We ran r2SCAN on V6Rh12Zn (R-3) and found that its real part of the dielectric constant at a wavelength of 633 nm is -9.0 and its imaginary part of the relative permittivity at 633 nm is 49.
We ran r2SCAN on MoRuV2 (Fm-3m, cubic) and found that its real part of the dielectric constant at a wavelength of 633 nm is 6.6 and its imaginary part of the relative permittivity at 633 nm is 37.
When BaSn2Zn2 (I4/mmm, tetragonal) is calculated with r2SCAN, the real part of the dielectric constant at a wavelength of 633 nm is 3.7 and the imaginary part of the relative permittivity at 633 nm is 25.
We ran r2SCAN on La2YAu2Zn2Si4 (Immm) and found that its real part of the dielectric constant at a wavelength of 633 nm is 4.9 and its imaginary part of the relative permittivity at 633 nm is 17.
We ran r2SCAN on Sr2NiSi3 (Pmm2) and found that its real part of the dielectric constant at a wavelength of 633 nm is 2.4 and its imaginary part of the relative permittivity at 633 nm is 9.7.
We ran r2SCAN on Yb2YSbO6 (P21/c) and found that its real part of the dielectric constant at a wavelength of 633 nm is 6.1 and its imaginary part of the relative permittivity at 633 nm is 0.82.
When La2Si3Zn2 (Cmcm, orthorhombic) is calculated with r2SCAN, the real part of the dielectric constant at a wavelength of 633 nm is -2.0 and the imaginary part of the relative permittivity at 633 nm is 19.
When AsGe3Sc8Te4 (R-3m, rhombohedral) is calculated with r2SCAN, the real part of the dielectric constant at a wavelength of 633 nm is 5.1 and the imaginary part of the relative permittivity at 633 nm is 15.